{"formula": "Rh2SbAsSe2", "sg": "P21", "xc": "r²SCAN+SOC", "E_form [eV/atom]": -0.62}
{"formula": "rhombohedral Ga₅P₃Sb₂", "sg": "R3m", "case": "-0.8% strain applied along the [112̄0] axis", "xc": "DFT-PBEsol", "calculated energy gap [eV]": 0.00}